First-principles data

| Formula | Symmetry | System | Method | Remark | low-temperature effective formation energy at exact stoichiometry [eV] |
|---|---|---|---|---|---|
| W5Si3 | I4/mcm | Si vacancy, the 4a Si site | PBEsol + dilute-defect thermodynamics | not checked against measurements | 0.93 |
| tetragonal vanadium trialuminide | No. 139 | vanadium-on-Al antisite defect, Al 4d site, D0_22 structure | PBEsol + dilute-defect thermodynamics | not checked against measurements; it's magnetic in only some functionals | 1.60 |
| cubic scandium trialuminide | No. 221 | Sc-on-Al antisite defect (ScAl) | RPBE + dilute-defect thermodynamics | not checked against measurements | 1.55 |
| cubic rhodium silicide | No. 198 | missing Si atom (VSi) | PBEsol + dilute-defect thermodynamics | not checked against measurements | 1.29 |
| orthorhombic scandium monosilicide | No. 63 | missing Sc atom (VSc) | r2SCAN + dilute-defect thermodynamics | not checked against measurements | 2.12 |
| hexagonal palladium silicide | No. 189 | missing Si atom (VSi), silicon site at Wyckoff position 2c | r2SCAN + dilute-defect thermodynamics | not checked against measurements; the crystal distorts easily, so it may depend on the cell; a host atom left its site as it relaxed; may depend on the cell's size | 1.28 |
| hexagonal Al₃Zr₄ | No. 191 | missing Zr atom (VZr), Zr 2e site | r2SCAN + dilute-defect thermodynamics | not checked against measurements | 2.35 |
| cubic zirconium trialuminide | No. 221 | missing Al atom (VAl) | PBEsol + dilute-defect thermodynamics | not checked against measurements | 0.67 |
| orthorhombic AlCu₃ | No. 59 | interstitial Cu (Cuᵢ), in the setting with a < b | PBEsol + dilute-defect thermodynamics | not checked against measurements; a host atom left its site as it relaxed | 3.39 |
| cubic AlIr | No. 221 | missing Al atom (VAl) | PBEsol + dilute-defect thermodynamics | not checked against measurements; may not be converged with the cell's size; defects are too plentiful for the dilute model | 0.08 |
| orthorhombic ReAl₆ | No. 63 | missing Al atom (VAl), Al-8f site | RPBE + dilute-defect thermodynamics | not checked against measurements | 1.08 |
| NiSi | Pnma | interstitial Si, having pushed one Ni off its site | r2SCAN + dilute-defect thermodynamics | not checked against measurements | 3.05 |
| orthorhombic AlZr | No. 63 | Zr-on-Al antisite defect (ZrAl) | PBEsol + dilute-defect thermodynamics | not checked against measurements | 1.14 |
| tetragonal ditantalum silicide | No. 140 | missing Si atom (VSi) | r2SCAN + dilute-defect thermodynamics | not checked against measurements | 2.71 |
| tetragonal tantalum trialuminide | No. 139 | Al-on-Ta antisite defect (AlTa), Al3Ti-type structure | PBEsol + dilute-defect thermodynamics | not checked against measurements | 2.18 |
| YSi | Cmcm | Si vacancy | PBEsol + dilute-defect thermodynamics | not checked against measurements; it's magnetic in only some functionals | 2.28 |
| monoclinic AlCu | No. 12 | Al-on-Cu antisite defect (AlCu), the 4i Cu position whose shortest interatomic distance is 2.38 Å, to Al, lattice parameter β = 125° | RPBE + dilute-defect thermodynamics | not checked against measurements | 0.60 |
| cubic ruthenium aluminide | No. 221 | interstitial Ru (Ruᵢ) | r2SCAN + dilute-defect thermodynamics | not checked against measurements; a host atom left its site as it relaxed; may not be converged with the cell's size | 5.49 |
| orthorhombic zirconium monosilicide | No. 63 | off-center Si_Zr | PBEsol + dilute-defect thermodynamics | not checked against measurements | 2.92 |
| orthorhombic dinickel silicide | No. 62 | interstitial Ni (Niᵢ) | PBEsol + dilute-defect thermodynamics | not checked against measurements; a host atom left its site as it relaxed; may depend on the cell's size | 3.42 |
| rhombohedral calcium disilicide | No. 166 | missing Si atom (VSi), Wyckoff 6c site of Si, shortest interatomic distance 2.43 Å (to Si) | PBEsol + dilute-defect thermodynamics | not checked against measurements | 2.78 |
| cubic LiAl₃ | No. 221 | interstitial Li (Liᵢ) | RPBE + dilute-defect thermodynamics | not checked against measurements; a host atom left its site as it relaxed; defects are too plentiful for the dilute model | 2.00 |
| tetragonal Al₃Ru₂ | No. 139 | Ru-on-Al antisite defect (RuAl), Al 4e site | RPBE + dilute-defect thermodynamics | not checked against measurements; it's magnetic in only some functionals | 1.79 |
| orthorhombic palladium monosilicide | No. 62 | Si-on-Pd antisite defect (SiPd) | r2SCAN + dilute-defect thermodynamics | not checked against measurements | 1.39 |
| cubic trinickel silicide | No. 221 | interstitial Ni (Niᵢ) | RPBE + dilute-defect thermodynamics | not checked against measurements; a host atom left its site as it relaxed; may not be converged with the cell's size | 3.31 |
| Al3Y | P63/mmc | interstitial Y | PBEsol + dilute-defect thermodynamics | not checked against measurements; a host atom left its site as it relaxed | 4.68 |
| Al8Mo3 | C2/m | Mo on Al's site, the 4i Al site whose nearest neighbor is Al at 2.65 Å, cell with β = 101° | r2SCAN + dilute-defect thermodynamics | not checked against measurements | 2.92 |
| tetragonal lanthanum disilicide | No. 141 | missing La atom (VLa) | RPBE + dilute-defect thermodynamics | not checked against measurements | 0.75 |